Computed values

Calculations on a free-standing (100) film of 6 cation layers cut from cubic (fluorite, Fm-3m) CeO2 (with 3 H2O taken up on each face per 29 Å² cell) with r²SCAN+rVV10 (remark: not checked against measurements) yield a diagonal component of the surface stress tensor along the 5.43 Å cell edge (tension positive) of -0.83 N/m, a surface stress perpendicular to the 5.43 Å cell edge (tensile positive) of -0.89 N/m and a shear surface stress along the 5.43 Å cell edge (absolute value) of 0.06 N/m.